Calculated properties

When Cs2SiF6 (Fm-3m) is calculated with HSE06@PBE, the theoretical smallest direct gap is 9.020 eV. When orthorhombic Co1 Ni3 Si8 (Cmmm, no. 65) is calculated with GFN1-xTB (tight binding), the volume is 14.5 Å³/atom. When monoclinic Ag1 Na1 O2 (C2/m, no. 12) (shear strain of +3% between the [010] and [100] directions) is calculated with PET-OMat-S (machine-learned potential) (remark: without LO-TO splitting), the top optical phonon is 555 cm-1. When tetragonal Na1 O2 Sb1 (P4mm, no. 99) ((110) plane strained biaxially by -1%) is calculated with HSE06@PBE, the theoretical band gap is 1.55 eV. When rhombohedral Cu1 Nb1 O3 (R3c, no. 161) is calculated with SevenNet-0 (machine-learned potential), the lowest optical phonon at the zone centre (negative if imaginary) is 29.82 cm⁻¹. We ran PBE on ScPb2TaO6 (Pmm2) (-3% uniaxial strain along [100], other dimensions held) and found that its theoretical band gap is 2.55 eV. When trigonal As5 O9 Rb3 (P31m, no. 157) (using the Cs$_{3}$As$_{5}$O$_{9}$ cell parameters) is calculated with LDA, the mean electron mass is 0.65 m_e. When tetragonal Ba2 Te4 Ti1 (I4/mmm, no. 139) is calculated with MACE-MPA-0 (machine-learned potential), the energy of formation is -1.28 eV/atom.